{"formula": "ZrTiSe4", "sg": "P2/m", "case": "-3% biaxial strain in the (001) plane", "xc": "rVV10", "density of states within about 0.2 eV of the Fermi level [states/eV per atom]": 0.230, "energy relative to the unstrained cell [meV/atom]": 12.07, "mean in-plane stress, positive in tension [GPa]": -2.870}